Within scalar-relativistic Hartree-Fock, a pair of neutral Y and Pb atoms in vacuum (lowest potential curve found, separated-atom asymptote set to zero) (remark: not checked against measurements) is found to have a two-body interaction energy at 0.35 Å separation of 10803.4 eV, a two-body interaction energy at 0.4 Å separation of 7452.6 eV, a two-body interaction energy at 0.45 Å separation of 5223.7 eV, a two-body interaction energy at 0.5 Å separation of 3737.5 eV, a two-body interaction energy at 0.6 Å separation of 2060.7 eV and a two-body interaction energy at 0.7 Å separation of 1218.1 eV.

gaseous VCl2 (name: vanadium dichloride) was studied in ωB97M-V//ωB97X-D3(BJ) (remark: not checked against measurements), where its ionization energy without geometry relaxation equals 9.42 eV, its adiabatic ionization potential equals 9.15 eV, its vertical electron affinity equals 1.33 eV, its EA_ad equals 1.56 eV and its vertical detachment energy of the anion equals 1.77 eV.

The reaction Si(nBu)(OH)3 → C4H11O3Si* + H* (by O-H scission; Si(nBu)(OH)3 = butyltrihydroxysilane) on amorphous HfO₂ surface with an OH density of 6.7 nm⁻² (slab cell with a surface area of 1.19 nm²) was studied in rev-vdW-DF2//r2SCAN+rVV10 (remark: not checked against measurements; one patch of a glass that a learned potential made; other bonds change too; the product is barely a minimum), where its reaction energy to the adsorbed products, relative to the separated reactants equals -1.41 eV.

The reaction O-H* + Ru(EtCp)2 → O-Ru(EtCp)* + EtCpH (Ru(EtCp)2 = bis(ethylcyclopentadienyl)ruthenium) at a full inhibitor layer of butanethiol (bound by BuSH + OH* → C4H9S* + H2O; 2.7 per nm²), less one molecule per cell, on amorphous TiO₂ surface with an OH density of 4.1 nm⁻² (slab cell with a surface area of 1.46 nm²) was studied in r2SCAN+rVV10 (remark: one patch of a glass that a learned potential made), where its TS bond length of the reacting H–C pair equals 1.58 Å, its TS bond length of the reacting Ru–O pair equals 2.26 Å, its TS bond length of the reacting O–H pair equals 1.11 Å, its transition-state Ru···C separation, minimum of 5 reacting pairs equals 2.11 Å and its longest of the 5 reacting Ru–C distances at the transition state equals 2.98 Å.

The etch step (*Si)SiF3 → *SiF + SiF2(g) (SiF2 leaving; once the site has reacted with 2 F2) on Si(110):F (1 F per top Si) (1.25 nm² slab model) was studied in HSE06-D3(BJ)//r2SCAN+rVV10 with a CCSD(T) cluster correction (remark: r2SCAN+rVV10 missed its lab check on barriers; may include the relief of strain in an etched pit), where its activation energy of the reverse reaction starting from the adsorbed products equals 0.86 eV.

Within PBEsol, famatinite (Cu₃SbS₄) (r2SCAN-optimized geometry) (remark: it has a gap, or nearly one, in some functional, so may be no metal) is found to have a G/A (ballistic) across (001) of 0.0924 ×10¹⁵ S/m², a G/A (ballistic) across (100) of 0.109 ×10¹⁵ S/m², a G/A (ballistic) across (110) of 0.111 ×10¹⁵ S/m², a G/A (ballistic) across (101) of 0.106 ×10¹⁵ S/m² and a G/A (ballistic) across (111) of 0.108 ×10¹⁵ S/m².

A platinum substitutional on molybdenum in trimolybdenum silicide (space group Pm-3n, #223) was studied in PBEsol (remark: not checked against measurements), where its E_f − E_f,min for Pt sites, Mo-rich limit bounded by zero native defect formation energy equals 2.88 eV, its E_f − E_f,min for Pt sites, Si-rich limit bounded by zero native defect formation energy equals 0.00 eV and its formation energy relative to the most stable Pt site, at the midpoint of the chemical potential range equals 1.02 eV.

An O atom (bonded to 4 Zn; 2.70 Å from the defect) at an O vacancy holding two H (charge +2; as one H on metal and a hydroxyl; the missing O was bonded to 1 Ga and 3 Zn; nearest metals Ga at 1.9 Å, Zn at 1.9 Å, Zn at 2.1 Å, Zn at 2.8 Å and Zn at 3.3 Å) in amorphous Ga-Zn-O with Ga:Zn = 1:2 was studied in LAK on r2SCAN geometries (remark: such values missed their lab check; a learned potential made the glass), where its ¹⁷O quadrupole coupling C_Q (eQV_zz/h) equals 3.35 MHz.

Within BEEF-vdW + harmonic transition-state theory on rescaled rev-vdW-DF2 geometries and vibrations, inward hopping of H at the Si termination of tetragonal WSi₂(112) (the most weakly bound atom of an adsorbed layer of 9.7 H atoms/nm² (8 per cell), with the others left on the surface, from its most stable site on the surface to that up to 2.15 Å deep, no tunneling) (remark: not checked against measurements) is found to have a log₁₀ rate constant (s⁻¹) at 200 °C of -5.2, a log₁₀ rate constant (s⁻¹) at 300 °C of -2.0 and a log₁₀ rate constant (s⁻¹) at 400 °C of 0.2.

Within optB88-vdW//rev-vdW-DF2, pentamolybdenum trisilicide(101) surface (space group I4/mcm, #140) (outer planes as cut: Mo/Mo/Si/Mo at depths of 0.0/0.7/1.1/1.3 Å, axes: 9.7 × 9.7 × 4.9 Å) (remark: not checked against measurements) is found to have a surface energy per unit area (at mid-range chemical potentials) of 2.61 J m⁻².

Within ωB97X-D3(BJ), gaseous TeF2⁻ (doublet, anion of: tellurium difluoride) is found to have an ω_1 (harmonic, 4 modes in ascending order) of 71 cm-1, an ω_2 (harmonic, 4 modes in ascending order) of 190 cm-1, an ω_3 (harmonic, 4 modes in ascending order) of 392 cm-1 and an ω_4 (harmonic, 4 modes in ascending order) of 432 cm-1.

Within r2SCAN+rVV10, Ag at the coherently matched interface of an h-BN bilayer with Cu(111) (A = 0.66 nm² per solute, coincidence lattice of 1:1 surface meshes, azimuthal rotation 0°, BN strained by 0.7% and 0.7%) (remark: not checked against measurements; an idealized interface, with no sites tried inside the BN) is found to have a minimum segregation energy over all sites, relative to a substitutional site in bulk Cu (negative if bound) of -0.52 eV.

Within r2SCAN with semicore states, an In atom (bonded to 6 O at 2.05 to 2.42 Å) in reduced-density amorphous InGaZnO₄ (ρ = 5.53 g cm⁻³) (non-defective cell, melt-quench realization 5) (remark: such values missed their lab check, which had only other elements; a learned potential made the glass) is found to have a ¹¹⁵In quadrupolar coupling constant C_Q of 188 MHz.

wz-Ga₀.₇₅Sc₀.₂₅N with a cation-site B concentration of 4.17% (single-domain, fully relaxed Ga₃₄Sc₁₂B₂N₄₈ supercell, one special quasi-random structure) was studied in HSE06 (remark: not checked against measurements), where its elastic stiffness coefficient c11 (Voigt notation) equals 312 GPa, its elastic stiffness coefficient c12 (Voigt notation) equals 142 GPa, its elastic stiffness coefficient c13 (Voigt notation) equals 121 GPa, its elastic stiffness coefficient c33 (Voigt notation) equals 273 GPa and its elastic stiffness coefficient c44 (Voigt notation) equals 87 GPa.

A complex of a fluorine substitutional on oxygen and a vacant oxygen site in cubic yttrium sesquioxide (charge +1, atom: F with 4 Y at 2.35 to 2.41 Å and 4 O at 2.83 to 2.89 Å, part of the defect) was studied in HSE06 ΔSCF on r2SCAN geometries (remark: such values missed their lab check, which had only other elements), where its ΔEB(F 1s) relative to F_O (q = +1) equals -0.30 eV.

Within DD-r2SCAN, a cobalt substitutional on gallium in monoclinic gallium sesquioxide (most favourable atomic arrangement for each defect charge) (remark: the supercell may bias an open shell's anisotropy; not checked against measurements) is found to have a linear strain dependence of the formation energy under in-plane biaxial tension on (001), defect charge +1, Fermi level pinned at the valence band edge of 95 meV/% and a formation energy change per unit tensile strain under [100] uniaxial stress, q = +1, EF at the valence band maximum of 34 meV/%.